DFT results

HSE06 on r2SCAN+rVV10 geometries run on Pca2_1 ZrO2:(Gd,Ga) with 6.25% Gd and 6.25% Ga on the cation sublattice and 3.12% charge-compensating V_O on the O sublattice, zero stress, one Zr28Gd2Ga2O62 SQS supercell, coherent switching path through the t-phase (remark: not checked against measurements; the reversed state isn't stable) finished: activation energy to reach the tetragonal phase = 0.1 meV per formula unit